DFT results

Formula & System & Functional & Remark & Result \\
\hline
amorphous InGaZnO4 & O atom (bonded to 1 In, 1 Ga and 2 Zn; 2.56 Å from the defect) at an O vacancy holding one H (charge -1; as H on metal; the missing O was bonded to 3 In and 1 Ga; nearest metals Ga at 2.0 Å, Ga at 2.2 Å, In at 2.3 Å, In at 2.3 Å and In at 2.9 Å) & HSE06 on r²SCAN geometries & such values missed their lab check; a learned potential made the glass; metals trap two of the electrons, and in HSE06 such forms are almost never as stable as charge +1; includes a lasting rearrangement of the glass & quadrupole coupling C_Q of ¹⁷O 3.14 MHz \\
Ti at the Σ5 (310)[001] symmetric tilt grain boundary in fcc Ir & one solute atom per 0.94 nm² & RPBE & only its sign in r2SCAN was checked against measurements & Rice-Wang change in the work of separation per solute atom (negative if embrittling) (solute at its most stable site on either fracture surface) -0.07 eV \\
non-crystalline Al$_2$O$_3$ with 7.2 surface OH groups per square nanometer & reaction O-H* + MoO2Cl2 → O-MoO2Cl* + HCl at a full inhibitor layer of 1,2,4-triazole (bound by triazole + OH* → C2H2N3* + H2O; 2.7 per nm²), 1.11 nm² cell, gas at 10 Pa & transition-state theory on optB88-vdW//r²SCAN+rVV10 & not checked against measurements; from a constrained structure, not a true saddle; one patch of a glass that a learned potential made; the slab has a lower form; with estimated vibrations & Arrhenius activation energy of the reaction from the adsorbed state (400 °C) 0.98 eV; log10 of the rate constant of the reaction from the adsorbed state in s⁻¹ (400 °C) 5.9; log10 of the reverse rate constant in s⁻¹ (400 °C) 10.8; log10 of the reaction probability per collision (400 °C) -2.3 \\
HNEt2 adsorbed on bare NiSi(010), in the setting Pnma, whose b is the shortest axis & coverage 0.89 per nm², intact & r²SCAN+rVV10 & not checked against measurements; the thin slab distorts; the surface is metastable, as it has a lower form & adsorption energy (negative if bound) -1.84 eV \\
(101) surface of α-cristobalite SiO$_2$ with Si-CH$_3$ groups at a coverage of 4.9 nm⁻² & O atom (in O3; bonded to O, and to C of the surface) of reacted O3 (turned into CH3O3 (with CH3 from the slab, on Si)), coverage 0.61 per nm² & r²SCAN ΔSCF on r²SCAN+rVV10 geometries & not checked against measurements; other products may be lower; less sure, as electrons probably drifted into a level that the hole pulls down & core-level O 1s binding-energy shift (relative to O bonded to O in gaseous O3) -2.73 eV; final-state (screening) part of the O 1s shift (relative to O bonded to O in gaseous O3) -1.56 eV \\
the reaction MoO(OH)* → MoO2* + H* on Mo(110) & - & RPBE//rev-vdW-DF2 & this method puts whole depositions too far uphill & reaction energy (each species adsorbed separately) -0.77 eV \\
freestanding (110)-oriented tetragonal HfO$_2$ (P42/nmc) thin film with a thickness of 6 cation layers & indexed on a 3.6 × 3.6 × 5.2 Å cell, with 2 HCl taken up on each face per 26 Å² cell & HSE06 on r²SCAN+rVV10 geometries & this method missed its lab check; it may have no barrier to the lower form; sensitive to the arrangement of H; only metastable; the k-mesh can miss a band edge & ionisation energy (from the bulk band edge, mean of both faces) 9.66 eV \\
CCHCHCHC on the (10$\bar{1}$5) surface of ruthenium & - & optB88-vdW//rev-vdW-DF2 & the same calculation in rev-vdW-DF2 missed its lab check & formation energy (against CH4(g) and H2(g)) 3.62 eV \\